Relaxed structures from a DFT study of Rh on Al's site in Al2SbAs (P-4m2)

They can include metastable forms and reference structures, such as a clean host or a free molecule. Learned potentials proposed many of the starting structures, and made any amorphous part.

A periodic cell (Al47As24RhSb24, charge +1, atomic moments summing to 0.6 μB), relaxed in r2SCAN+rVV10:
96
Lattice="0 8.3578 11.8363 8.3578 -12.5367 0 8.3578 12.5367 0" pbc="T T T"
Sb 8.356 -4.26 0.018
Sb 4.174 -4.175 0.015
Sb 12.537 -4.178 0.013
Sb 4.194 -0.003 0.007
Sb 8.358 -0.02 0.01
Sb 12.517 -0.005 0.008
Sb 4.2 4.191 0.011
Sb 8.358 4.204 0.015
Sb 12.515 4.191 0.01
Sb 8.358 8.431 0.016
Sb 8.356 -12.338 0.125
Sb 8.355 -8.553 0.12
Al 4.186 -2.089 1.607
Al 8.357 -2.129 1.602
Al 12.527 -2.091 1.606
Al 4.287 2.093 1.579
Al 8.358 2.094 1.595
Al 12.425 2.094 1.578
Al 4.188 6.276 1.61
Al 8.356 6.31 1.609
Al 12.525 6.276 1.608
Al 8.358 -6.344 1.656
Al 8.357 10.52 1.651
Rh 8.355 -10.442 1.838
As 2.173 2.096 2.885
As 14.538 2.096 2.886
As 6.253 -6.265 2.975
As 10.46 -6.265 2.978
As 6.271 -2.093 2.968
As 10.44 -2.093 2.968
As 6.309 2.096 2.996
As 10.404 2.096 2.997
As 6.272 6.275 2.974
As 10.44 6.276 2.973
As 6.255 10.447 2.973
As 10.457 10.447 2.974
Al 6.264 -4.173 4.338
Al 10.448 -4.173 4.34
Al 2.087 0.009 4.297
Al 6.27 -0.006 4.334
Al 10.438 -0.007 4.334
Al 14.625 0.008 4.298
Al 2.096 4.179 4.311
Al 6.27 4.192 4.347
Al 10.438 4.194 4.346
Al 14.621 4.179 4.311
Al 6.267 8.357 4.341
Al 10.445 8.357 4.341
Sb 8.359 -8.352 5.908
Sb 8.356 -4.172 5.923
Sb 4.17 0.016 5.917
Sb 8.355 -0.005 5.931
Sb 12.54 0.018 5.917
Sb 4.177 4.174 5.944
Sb 8.355 4.178 5.948
Sb 12.536 4.174 5.941
Sb 4.179 8.357 5.935
Sb 8.356 8.365 5.931
Sb 12.534 8.359 5.934
Sb 8.356 12.553 5.899
Al 8.356 -6.257 7.519
Al 8.355 -2.089 7.521
Al 4.184 2.082 7.545
Al 8.356 2.077 7.533
Al 12.529 2.084 7.544
Al 4.163 6.277 7.542
Al 8.357 6.275 7.526
Al 12.55 6.279 7.539
Al 4.199 10.456 7.514
Al 8.356 10.465 7.508
Al 12.514 10.457 7.513
Al 8.356 14.635 7.508
As 6.258 -2.084 8.873
As 10.452 -2.081 8.871
As 6.284 2.064 8.918
As 10.429 2.064 8.916
As 2.065 6.296 8.914
As 6.267 6.252 8.89
As 10.446 6.254 8.888
As 14.646 6.297 8.914
As 6.276 10.456 8.888
As 10.436 10.458 8.886
As 6.275 14.645 8.884
As 10.438 14.643 8.883
Al 6.277 8.353 10.235
Al 10.435 8.354 10.233
Al 6.28 12.554 10.239
Al 10.433 12.553 10.238
Al 6.257 -0.042 10.278
Al 10.456 -0.041 10.279
Al 2.088 4.194 10.256
Al 6.263 4.165 10.262
Al 10.447 4.166 10.26
Al 14.625 4.195 10.257
Al 2.093 8.407 10.273
Al 14.618 8.406 10.275

A periodic cell (Al23As12RhSb12, charge +2), relaxed in HSE06:
48
Lattice="-4.1789 -8.3578 -5.9181 4.1789 -8.3578 5.9181 -8.3578 4.1789 5.9181" pbc="T T T"
Sb -4.162 -8.207 -5.764
As -6.286 -6.266 -3.029
Al -2.09 -12.585 -1.582
Al -6.255 -8.391 -1.645
Al -2.117 -8.392 -1.614
Al -6.249 -4.157 -1.646
Al -2.122 -4.155 -1.615
Sb -4.182 -12.519 -0.008
Sb -4.197 -8.349 -0.025
Sb -8.351 -4.214 -0.021
Sb -4.198 -4.196 -0.013
Sb 0.036 -12.681 0.142
Al -8.293 -2.101 1.525
Al -4.186 -10.429 1.568
Al -8.342 -6.297 1.579
Al -4.188 -6.283 1.589
Al 0.003 -6.268 1.586
Al -4.194 -2.108 1.572
Al 0.001 -10.457 1.674
Al 0.013 -2.084 1.675
Rh 0.004 -14.618 1.762
As -6.279 -10.437 2.935
As -2.084 -6.267 2.932
As -10.416 -2.104 2.904
As -2.108 -2.114 2.942
As -2.118 -10.426 2.955
As -10.401 -6.305 2.98
As -6.282 -6.296 2.968
As -6.266 -2.103 2.967
Al -6.252 -12.485 4.304
Al -6.233 -8.393 4.312
Al -2.095 -8.336 4.294
Al 2.073 -8.304 4.341
Al -6.264 -4.2 4.306
Al -2.098 -4.193 4.3
Al -6.269 -0.001 4.302
Sb -0.017 -8.36 5.93
Sb -4.163 -8.335 5.932
Sb -8.365 -4.217 5.89
Sb -4.175 -4.177 5.903
Sb -8.368 0.037 5.889
Sb -4.168 0.007 5.877
Al -4.189 -6.24 7.505
Al -0.088 -6.247 7.463
Al -4.173 -2.084 7.47
As -6.242 -6.231 8.909
As -2.122 -6.241 8.91
As -6.25 -2.086 8.857

A periodic cell (Al23As12RhSb12), relaxed in HSE06:
48
Lattice="-4.1789 -8.3578 -5.9181 4.1789 -8.3578 5.9181 -8.3578 4.1789 5.9181" pbc="T T T"
Rh -4.17 -6.265 -3.979
As -6.427 -6.276 -3.154
Al -6.29 -8.329 -1.7
Al -2.059 -8.33 -1.661
Al -6.287 -4.229 -1.708
Al -2.065 -4.221 -1.656
Al -2.064 -12.591 -1.518
Sb -4.19 -8.336 -0.094
Sb -4.189 -4.218 -0.083
Sb -8.329 -8.351 -0.018
Sb -8.31 -4.196 -0.018
Sb 0.011 -16.488 0.176
Sb 0.012 -12.755 0.172
Al -4.206 -10.421 1.525
Al -4.139 -2.115 1.516
Al -0.007 -10.501 1.648
Al -8.337 -6.279 1.592
Al -4.207 -6.286 1.552
Al 0.003 -6.271 1.581
Al -8.178 -2.098 1.552
Al 0.05 -2.037 1.64
As -10.274 -2.1 2.81
As -6.266 -10.431 2.947
As -2.139 -10.446 2.926
As -2.106 -6.265 2.912
As -2.08 -2.097 2.916
As 2.078 -10.411 3.022
As -10.394 -6.308 3.006
As -6.271 -6.309 2.99
As 2.088 -6.267 2.962
As -6.16 -2.099 2.965
Al -2.108 -8.351 4.274
Al -6.251 -4.194 4.318
Al -2.111 -4.176 4.28
Al -6.256 0.002 4.327
Al -6.285 -12.461 4.39
Al -6.279 -8.407 4.39
Al 2.104 -8.298 4.407
Sb -4.149 -8.342 5.925
Sb -0.052 -8.341 5.906
Sb -8.355 -4.227 5.908
Sb -4.174 -4.182 5.922
Sb -0.046 -4.179 5.894
Sb -8.356 0.038 5.912
Al -4.235 -6.256 7.528
Al -0.209 -6.249 7.494
Al -4.181 -2.082 7.5
As -2.207 -6.224 8.954

A periodic cell (Al23As12RhSb12, charge -2, net moment 2 μB), relaxed in HSE06:
48
Lattice="-4.1789 -8.3578 -5.9181 4.1789 -8.3578 5.9181 -8.3578 4.1789 5.9181" pbc="T T T"
Rh -4.173 -6.264 -4.02
As -6.407 -6.267 -3.049
As -2.079 -10.437 -2.945
Al -6.296 -8.3 -1.671
Al -2.045 -8.302 -1.65
Al -6.315 -4.236 -1.672
Al -2.056 -4.242 -1.652
Al -2.009 -12.53 -1.559
Sb -4.179 -8.342 -0.067
Sb -4.185 -4.194 -0.075
Sb -8.336 -8.362 0.016
Sb 0.006 -8.388 0.018
Sb -8.356 -4.164 -0.006
Sb -0.003 -4.155 0.019
Sb -0.008 -16.517 0.115
Sb 0 -12.732 0.109
Al -0.008 -10.539 1.548
Al -4.187 -6.263 1.549
Al -4.128 -2.104 1.538
Al 0.04 -2 1.545
Al -4.206 -10.432 1.551
Al -8.358 -6.251 1.595
Al 0.021 -6.269 1.584
Al -8.259 -2.093 1.607
As -2.113 -10.456 2.921
As -2.092 -6.266 2.932
As -10.308 -2.093 2.897
As -2.058 -2.08 2.926
As 2.052 -10.463 2.972
As -6.271 -10.445 2.968
As -6.255 -6.275 2.958
As 2.083 -6.279 2.991
As -6.171 -2.09 2.957
Al -2.103 -8.37 4.292
Al -6.264 -4.18 4.319
Al -2.088 -4.162 4.296
Al -6.262 -0.001 4.338
Al -6.344 -12.527 4.38
Al -6.34 -8.363 4.367
Al 2.159 -8.376 4.369
Sb -4.184 -8.367 5.907
Sb -0.007 -8.347 5.888
Sb -4.173 -4.179 5.925
Sb 0.004 -4.186 5.892
Al -4.235 -6.283 7.519
Al -0.118 -6.268 7.516
Al -4.194 -2.088 7.536
As -2.173 -6.264 8.901

A periodic cell (Al23As12RhSb12, charge +1, net moment 1 μB), relaxed in HSE06:
48
Lattice="-4.1789 -8.3578 -5.9181 4.1789 -8.3578 5.9181 -8.3578 4.1789 5.9181" pbc="T T T"
Rh -4.171 -6.26 -4.092
As -6.356 -6.274 -3.083
Al -6.272 -8.366 -1.662
Al -6.264 -4.193 -1.67
Al -2.081 -12.585 -1.554
Al -2.093 -8.368 -1.632
Al -2.098 -4.186 -1.63
Sb -4.193 -8.35 -0.051
Sb -8.34 -8.352 -0.024
Sb -8.327 -4.203 -0.02
Sb -4.193 -4.203 -0.041
Sb 0.014 -16.54 0.142
Sb 0.021 -12.703 0.136
Al -8.241 -2.1 1.54
Al -4.193 -10.432 1.554
Al -8.341 -6.284 1.586
Al -4.197 -6.285 1.571
Al 0.001 -6.271 1.589
Al -4.171 -2.109 1.552
Al -0.002 -10.479 1.663
Al 0.026 -2.063 1.658
As -6.27 -10.438 2.945
As -2.122 -10.441 2.945
As -2.097 -6.269 2.926
As -10.348 -2.103 2.864
As -2.096 -2.105 2.934
As 2.099 -10.415 3.003
As -10.402 -6.306 2.99
As -6.276 -6.302 2.977
As -6.219 -2.1 2.968
Al -6.261 -12.482 4.343
Al -6.254 -8.396 4.348
Al -2.098 -8.347 4.29
Al -6.26 -4.197 4.311
Al -2.104 -4.187 4.293
Al -6.263 -0.001 4.316
Al 2.087 -8.309 4.369
Sb -0.029 -8.354 5.917
Sb -4.156 -8.342 5.924
Sb -8.363 -4.221 5.9
Sb -4.177 -4.182 5.913
Sb -0.024 -4.174 5.904
Sb -8.364 0.033 5.902
Al -4.208 -6.254 7.515
Al -0.141 -6.255 7.479
Al -4.175 -2.086 7.489
As -2.16 -6.237 8.926
As -6.26 -2.089 8.871

A periodic cell (Al23As12RhSb12, charge -4), relaxed in HSE06:
48
Lattice="-4.1789 -8.3578 -5.9181 4.1789 -8.3578 5.9181 -8.3578 4.1789 5.9181" pbc="T T T"
Rh -4.165 -6.836 -3.825
As -6.401 -5.995 -2.997
As -2.081 -10.498 -2.92
Al -2.722 -8.152 -2.211
Al -5.567 -8.119 -2.228
Al -1.97 -12.576 -1.485
Al -6.364 -4.094 -1.531
Al -2.029 -4.111 -1.542
Sb -0.248 -8.516 -0.13
Sb -8.067 -8.345 -0.115
Sb -4.187 -12.514 0.001
Sb -4.163 -8.349 0.044
Sb -4.188 -4.177 0
Sb -8.418 -4.139 0.12
Sb -0.021 -0.089 0.088
Sb -0.016 -12.991 0.301
Al -0.017 -10.598 1.503
Al 0.01 -6.484 1.543
Al 0.074 -2.239 1.545
Al -4.207 -10.433 1.626
Al -8.376 -6.352 1.58
Al -4.219 -6.271 1.619
Al -4.133 -2.091 1.598
Al -8.301 -2.033 1.684
As -2.018 -2.091 2.907
As -10.329 -1.829 2.942
As -6.299 -10.465 3.003
As -2.096 -10.396 2.981
As 2.038 -10.425 2.975
As -6.296 -6.299 3.025
As 2.076 -6.281 2.982
As -2.085 -6.222 2.951
As -6.182 -2.108 3.011
Al -2.092 -8.296 4.32
Al -2.093 -4.119 4.322
Al -6.333 -12.56 4.396
Al 2.138 -8.361 4.356
Al -6.358 -4.209 4.417
Al -6.136 -0.026 4.418
Al -6.41 -8.409 4.456
Sb -4.179 -8.346 5.918
Sb 0.006 -8.322 5.942
Sb -8.285 -0.162 5.938
Sb -4.191 -4.159 5.952
Al -4.218 -6.268 7.55
Al -4.202 -1.988 7.489
Al -0.064 -6.224 7.558
As -2.139 -6.296 8.925

A periodic cell (Al23As12RhSb12, charge -3, net moment 1 μB), relaxed in HSE06:
48
Lattice="-4.1789 -8.3578 -5.9181 4.1789 -8.3578 5.9181 -8.3578 4.1789 5.9181" pbc="T T T"
Sb -4.196 -8.363 -5.751
Rh -4.167 -6.712 -3.725
As -6.486 -6.102 -3.01
As -2.092 -10.493 -2.938
Al -5.631 -8.157 -2.118
Al -2.65 -8.19 -2.079
Al -2.041 -4.158 -1.608
Al -6.318 -4.137 -1.591
Al -1.984 -12.565 -1.485
Sb -0.24 -8.485 -0.133
Sb -8.083 -8.358 -0.11
Sb -4.198 -12.512 -0.003
Sb -4.172 -4.197 -0.026
Sb -4.174 -8.356 0.088
Sb -8.37 -4.172 0.063
Sb -0.015 -12.933 0.289
Al -0.012 -10.553 1.504
Al 0.004 -6.45 1.539
Al 0.067 -2.233 1.526
Al -4.22 -10.457 1.646
Al -8.367 -6.352 1.573
Al -4.22 -6.257 1.633
Al -8.211 -2.061 1.608
Al -4.117 -2.097 1.574
As -2.085 -6.221 2.949
As -2.009 -2.091 2.898
As -10.222 -1.947 2.921
As -6.313 -10.454 3.011
As -2.095 -10.414 2.964
As 2.042 -10.417 2.985
As -6.3 -6.292 3.024
As 2.071 -6.273 2.982
As -6.153 -2.11 2.996
Al -2.103 -8.311 4.302
Al -2.104 -4.119 4.324
Al -6.34 -12.523 4.422
Al 2.146 -8.339 4.385
Al -6.355 -4.201 4.405
Al -6.135 -0.024 4.401
Al -6.401 -8.396 4.454
Sb -4.176 -8.337 5.915
Sb -0.016 -8.334 5.924
Sb -4.2 -4.158 5.95
Sb -8.301 -0.146 5.896
Al -4.227 -6.261 7.548
Al -0.149 -6.235 7.519
Al -4.21 -1.998 7.492
As -2.173 -6.27 8.951

A periodic cell (Al23As12RhSb12, net moment 2 μB), relaxed in HSE06:
48
Lattice="-4.1789 -8.3578 -5.9181 4.1789 -8.3578 5.9181 -8.3578 4.1789 5.9181" pbc="T T T"
As -6.291 -6.265 -2.978
As -2.075 -10.438 -2.938
Al -2.091 -12.562 -1.61
Al -6.277 -8.338 -1.61
Al -2.086 -8.339 -1.598
Al -6.283 -4.198 -1.605
Al -2.091 -4.19 -1.591
Sb 0.001 -16.548 0.007
Sb -8.358 -8.353 0.002
Sb -4.184 -8.35 -0.013
Sb 0.001 -8.421 0.008
Sb -8.363 -4.172 0.01
Sb -4.189 -4.18 -0.006
Sb 0 -4.117 0.013
Al 0.001 -10.55 1.622
Al -4.169 -10.447 1.563
Al -8.363 -6.266 1.591
Al -4.184 -6.269 1.585
Al -0.003 -6.27 1.573
Al -8.345 -2.087 1.604
Al -4.174 -2.09 1.584
Al 0.009 -1.989 1.626
Rh 0.003 -14.625 1.686
As -6.258 -10.449 2.925
As -2.086 -6.271 2.944
As -2.097 -10.461 2.957
As 2.097 -10.459 2.972
As -6.274 -6.277 2.959
As -10.424 -2.084 2.954
As -6.253 -2.088 2.966
As -2.09 -2.078 2.959
Al -6.259 -12.513 4.307
Al -6.251 -8.384 4.303
Al -2.087 -8.361 4.307
Al 2.077 -8.345 4.313
Al -6.268 -4.186 4.315
Al -2.085 -4.178 4.305
Al -6.269 0.007 4.322
Sb -8.346 -8.528 5.92
Sb -4.172 -8.364 5.915
Sb -0.005 -8.353 5.918
Sb -4.174 -4.181 5.909
Sb 0.003 -4.189 5.907
Al -4.191 -6.269 7.501
Al -0.024 -6.265 7.518
Al -4.181 -2.091 7.495
As -2.115 -6.26 8.883
As -6.275 -2.098 8.853

A periodic cell (Al23As12RhSb12, charge -2), relaxed in HSE06 with forces of up to 0.11 eV/Å left:
48
Lattice="-4.1789 -8.3578 -5.9181 4.1789 -8.3578 5.9181 -8.3578 4.1789 5.9181" pbc="T T T"
As -6.297 -6.28 -2.983
As -2.082 -10.396 -2.928
Al -2.025 -12.545 -1.621
Al -6.283 -8.284 -1.594
Al -2.047 -8.273 -1.61
Al -6.303 -4.257 -1.602
Al -2.053 -4.24 -1.596
Sb -0.027 -16.444 0.006
Sb -4.127 -12.57 -0.008
Sb 0.015 -8.441 0.039
Sb -8.355 -8.345 0.046
Sb -4.157 -8.338 -0.013
Sb -4.171 -4.18 -0.015
Sb -8.376 -4.144 0.025
Sb 0.013 -4.096 0.056
Al 0.008 -10.64 1.564
Al -4.15 -10.454 1.555
Al -4.166 -6.255 1.588
Al 0.014 -6.272 1.566
Al -8.365 -6.232 1.613
Al -4.13 -2.09 1.59
Al 0.027 -1.903 1.583
Rh 0.02 -14.623 1.74
Al -8.332 -2.082 1.659
As -6.235 -10.454 2.928
As 2.079 -6.291 2.945
As -10.398 -2.07 2.944
As -2.076 -10.494 2.955
As 2.073 -10.503 2.967
As -2.069 -6.273 2.959
As -6.25 -6.249 2.963
As -6.203 -2.077 2.975
As -2.052 -2.054 2.978
Al -6.308 -12.52 4.337
Al -6.28 -8.37 4.306
Al -2.071 -8.387 4.314
Al 2.114 -8.385 4.306
Al -6.255 -4.169 4.336
Al -2.046 -4.166 4.32
Al -6.263 0.014 4.35
Sb -8.332 -8.642 5.906
Sb -4.172 -8.386 5.907
Sb 0.019 -8.347 5.917
Sb -4.149 -4.185 5.926
Al -4.205 -6.296 7.513
Al -4.178 -2.09 7.526
Al -0.013 -6.279 7.569
As -2.134 -6.271 8.888

A periodic cell (Al23As12RhSb12, charge -2), relaxed in HSE06:
48
Lattice="-4.1789 -8.3578 -5.9181 4.1789 -8.3578 5.9181 -8.3578 4.1789 5.9181" pbc="T T T"
Rh -4.158 -6.266 -4.127
As -6.339 -6.272 -3
As -2.081 -10.411 -2.935
Al -2.019 -12.54 -1.598
Al -6.281 -8.287 -1.61
Al -2.044 -8.284 -1.619
Al -6.301 -4.248 -1.613
Al -2.054 -4.236 -1.612
Sb 0.016 -12.756 0.038
Sb -4.138 -12.56 -0.013
Sb 0.015 -8.412 0.029
Sb -8.347 -8.346 0.037
Sb -4.158 -8.34 -0.026
Sb -8.367 -4.151 0.017
Sb -4.17 -4.183 -0.026
Sb 0.005 -4.126 0.04
Sb -0.014 -16.505 0.052
Al 0.008 -10.587 1.557
Al -4.159 -10.449 1.552
Al -4.17 -6.259 1.579
Al 0.017 -6.271 1.571
Al -8.361 -6.236 1.607
Al -8.297 -2.082 1.637
Al -4.127 -2.093 1.579
Al 0.029 -1.956 1.571
As -6.238 -10.452 2.94
As -2.082 -10.483 2.949
As -10.351 -2.078 2.931
As 2.074 -10.486 2.966
As -6.25 -6.259 2.967
As -2.074 -6.272 2.956
As 2.084 -6.287 2.955
As -6.189 -2.081 2.979
As -2.053 -2.061 2.97
Al -6.298 -8.37 4.333
Al -2.072 -8.384 4.315
Al 2.134 -8.381 4.331
Al -6.253 -4.174 4.34
Al -2.053 -4.167 4.32
Al -6.317 -12.525 4.356
Al -6.263 0.011 4.355
Sb -4.169 -8.378 5.903
Sb 0.017 -8.352 5.911
Sb -4.151 -4.186 5.925
Al -4.207 -6.293 7.508
Al -0.046 -6.275 7.546
Al -4.176 -2.091 7.522
As -2.143 -6.269 8.894

A periodic cell (Al23As12RhSb12, charge -1, net moment 3 μB), relaxed in HSE06:
48
Lattice="-4.1789 -8.3578 -5.9181 4.1789 -8.3578 5.9181 -8.3578 4.1789 5.9181" pbc="T T T"
As -6.286 -6.263 -2.968
As -2.086 -10.435 -2.945
Al -2.054 -12.529 -1.583
Al -6.278 -8.33 -1.617
Al -2.074 -8.332 -1.603
Al -6.292 -4.199 -1.613
Al -2.078 -4.207 -1.605
Sb 0.003 -16.642 0.039
Sb 0.004 -12.609 0.036
Sb -8.35 -8.362 0.016
Sb -4.181 -8.353 -0.011
Sb 0.005 -8.377 0.019
Sb -8.366 -4.164 0.01
Sb -4.184 -4.176 -0.02
Sb 0.001 -4.16 0.02
Al 0.001 -10.496 1.588
Al -4.187 -10.445 1.582
Al -8.363 -6.258 1.596
Al -4.18 -6.261 1.578
Al 0.012 -6.269 1.596
Al -8.36 -2.088 1.621
Al -4.168 -2.091 1.581
Al 0.013 -2.04 1.588
Rh -0.002 -14.624 1.672
As -2.097 -10.451 2.955
As 2.084 -10.463 2.969
As -6.268 -10.448 2.965
As -6.263 -6.269 2.957
As -2.088 -6.268 2.955
As 2.088 -6.274 2.981
As -10.435 -2.092 2.96
As -6.247 -2.088 2.963
As -2.083 -2.083 2.957
Al -6.295 -12.54 4.338
Al -6.295 -8.358 4.336
Al -2.09 -8.363 4.319
Al 2.122 -8.374 4.34
Al -6.269 -4.179 4.323
Al -2.084 -4.172 4.318
Al -6.267 0.001 4.332
Sb -4.181 -8.365 5.919
Sb 0.007 -8.351 5.914
Sb -4.175 -4.178 5.924
Sb 0.01 -4.187 5.915
Al -4.196 -6.276 7.515
Al -0.01 -6.269 7.529
Al -4.187 -2.09 7.528
As -2.107 -6.271 8.881

A periodic cell (Al23As12RhSb12, charge -1, net moment 1 μB), relaxed in HSE06 with forces of up to 0.18 eV/Å left:
48
Lattice="-4.1789 -8.3578 -5.9181 4.1789 -8.3578 5.9181 -8.3578 4.1789 5.9181" pbc="T T T"
Rh -4.161 -6.265 -4.095
As -6.383 -6.275 -3.05
As -2.059 -10.437 -2.915
Al -2.066 -12.567 -1.578
Al -6.298 -8.296 -1.631
Al -2.054 -8.299 -1.624
Al -6.303 -4.249 -1.636
Al -2.058 -4.233 -1.621
Sb -8.355 -8.351 0.022
Sb 0.003 -8.434 0.019
Sb -4.176 -8.325 -0.049
Sb -8.356 -4.163 0.012
Sb -4.178 -4.203 -0.042
Sb -0.001 -4.106 0.027
Sb -0.016 -16.468 0.075
Sb -0.002 -12.784 0.067
Al -4.173 -10.435 1.536
Al -0.004 -10.578 1.617
Al -8.355 -6.253 1.6
Al -4.189 -6.268 1.583
Al -0.013 -6.269 1.563
Al -8.258 -2.088 1.615
Al -4.136 -2.102 1.562
Al 0.033 -1.961 1.621
As -6.244 -10.444 2.924
As 2.058 -6.277 2.936
As -10.313 -2.086 2.901
As -2.113 -10.479 2.954
As 2.078 -10.458 2.998
As -6.269 -6.286 2.986
As -2.091 -6.264 2.953
As -6.18 -2.087 2.977
As -2.072 -2.062 2.958
Al -6.289 -8.395 4.35
Al -2.085 -8.373 4.302
Al 2.098 -8.338 4.347
Al -6.265 -4.182 4.332
Al -2.08 -4.16 4.311
Al -6.269 0.009 4.342
Al -6.302 -12.492 4.358
Sb -4.164 -8.371 5.913
Sb -0.015 -8.343 5.92
Sb -4.17 -4.182 5.924
Sb -0.002 -4.199 5.91
Al -4.225 -6.28 7.512
Al -0.111 -6.264 7.539
Al -4.189 -2.089 7.517
As -2.182 -6.246 8.919

A periodic cell (Al23As12RhSb12, charge +2), relaxed in DD-RSH-CAM:
48
Lattice="-4.1789 -8.3578 -5.9181 4.1789 -8.3578 5.9181 -8.3578 4.1789 5.9181" pbc="T T T"
Sb -4.162 -8.192 -5.752
As -6.285 -6.266 -3.041
Al -6.253 -8.385 -1.653
Al -6.247 -4.163 -1.653
Al -2.083 -12.585 -1.579
Al -2.119 -8.388 -1.62
Al -2.124 -4.161 -1.622
Sb -4.18 -12.518 -0.009
Sb -4.198 -8.349 -0.026
Sb -8.35 -4.215 -0.023
Sb -4.198 -4.196 -0.014
Sb 0.036 -12.696 0.153
Al -8.293 -2.102 1.526
Al -4.187 -10.429 1.569
Al -8.343 -6.296 1.58
Al -4.188 -6.283 1.59
Al 0.004 -6.268 1.587
Al -4.193 -2.108 1.573
Al 0.001 -10.464 1.673
Al 0.014 -2.077 1.673
Rh 0.005 -14.617 1.769
As -6.28 -10.437 2.937
As -2.084 -6.266 2.931
As -10.417 -2.104 2.895
As -2.107 -2.112 2.942
As -2.118 -10.428 2.955
As -10.401 -6.306 2.981
As -6.282 -6.298 2.968
As -6.265 -2.103 2.968
Al -6.258 -12.484 4.309
Al -6.239 -8.394 4.316
Al -2.095 -8.337 4.292
Al 2.08 -8.305 4.344
Al -6.265 -4.201 4.305
Al -2.097 -4.192 4.298
Al -6.269 0 4.3
Sb -0.016 -8.36 5.93
Sb -4.164 -8.335 5.933
Sb -8.368 -4.219 5.89
Sb -4.175 -4.177 5.904
Sb -8.37 0.04 5.888
Sb -4.166 0.008 5.875
Al -4.19 -6.24 7.507
Al -0.09 -6.247 7.464
Al -4.174 -2.083 7.472
As -6.243 -6.231 8.91
As -2.124 -6.239 8.912
As -6.249 -2.086 8.859

A periodic cell (Al23As12RhSb12), relaxed in DD-RSH-CAM:
48
Lattice="-4.1789 -8.3578 -5.9181 4.1789 -8.3578 5.9181 -8.3578 4.1789 5.9181" pbc="T T T"
Rh -4.171 -6.265 -3.976
As -6.429 -6.277 -3.163
Al -6.291 -8.325 -1.704
Al -2.058 -8.326 -1.664
Al -6.288 -4.234 -1.713
Al -2.064 -4.225 -1.66
Al -2.061 -12.592 -1.515
Sb -4.19 -8.335 -0.097
Sb -4.19 -4.22 -0.086
Sb -8.327 -8.35 -0.018
Sb -8.308 -4.197 -0.019
Sb 0.012 -16.481 0.183
Sb 0.013 -12.762 0.179
Al -4.207 -10.419 1.524
Al -4.138 -2.116 1.515
Al -0.008 -10.503 1.65
Al -8.337 -6.279 1.594
Al -4.208 -6.287 1.553
Al 0.003 -6.271 1.582
Al -8.174 -2.098 1.551
Al 0.052 -2.035 1.642
As -10.273 -2.1 2.801
As -6.266 -10.431 2.947
As -2.14 -10.447 2.925
As -2.106 -6.265 2.911
As -2.079 -2.095 2.915
As 2.077 -10.41 3.026
As -10.392 -6.309 3.01
As -6.272 -6.311 2.993
As 2.089 -6.267 2.964
As -6.157 -2.099 2.965
Al -2.109 -8.351 4.27
Al -6.251 -4.194 4.317
Al -2.112 -4.175 4.278
Al -6.255 0.001 4.327
Al -6.287 -12.459 4.392
Al -6.281 -8.408 4.392
Al 2.107 -8.296 4.411
Sb -4.147 -8.341 5.925
Sb -0.054 -8.341 5.906
Sb -8.356 -4.228 5.908
Sb -4.173 -4.182 5.923
Sb -0.047 -4.179 5.894
Sb -8.356 0.038 5.912
Al -4.237 -6.256 7.531
Al -0.215 -6.248 7.495
Al -4.181 -2.082 7.5
As -2.21 -6.222 8.958

A periodic cell (Al23As12RhSb12, charge -1, net moment 1 μB), relaxed in DD-RSH-CAM:
48
Lattice="-4.1789 -8.3578 -5.9181 4.1789 -8.3578 5.9181 -8.3578 4.1789 5.9181" pbc="T T T"
Rh -4.161 -6.264 -4.063
As -6.403 -6.271 -3.057
As -2.063 -10.437 -2.917
Al -6.315 -4.244 -1.65
Al -2.054 -12.562 -1.571
Al -6.304 -8.298 -1.649
Al -2.045 -8.302 -1.621
Al -2.058 -4.233 -1.615
Sb -4.183 -8.338 -0.058
Sb -4.191 -4.194 -0.052
Sb -8.344 -8.356 0.024
Sb 0.009 -8.431 0.032
Sb -8.351 -4.167 0.015
Sb 0.004 -4.111 0.034
Sb -0.008 -16.454 0.076
Sb 0.006 -12.796 0.067
Al -4.187 -10.434 1.542
Al -0.005 -10.586 1.61
Al -8.355 -6.258 1.608
Al -4.192 -6.269 1.567
Al 0.004 -6.27 1.58
Al -8.242 -2.089 1.616
Al -4.134 -2.099 1.552
Al 0.038 -1.954 1.611
As -2.116 -10.471 2.942
As -6.255 -10.442 2.942
As -2.095 -6.268 2.936
As -10.297 -2.087 2.907
As -2.069 -2.068 2.946
As 2.069 -10.46 3
As -6.263 -6.283 2.975
As 2.075 -6.279 2.963
As -6.172 -2.089 2.977
Al -2.101 -8.368 4.292
Al -6.261 -4.186 4.328
Al -2.088 -4.167 4.295
Al -6.26 0.007 4.344
Al -6.3 -12.494 4.361
Al -6.288 -8.386 4.35
Al 2.107 -8.345 4.359
Sb -4.169 -8.364 5.923
Sb -0.024 -8.341 5.909
Sb -4.169 -4.181 5.924
Sb -0.008 -4.194 5.901
Al -4.231 -6.272 7.524
Al -0.133 -6.262 7.532
Al -4.188 -2.091 7.524
As -2.184 -6.249 8.924
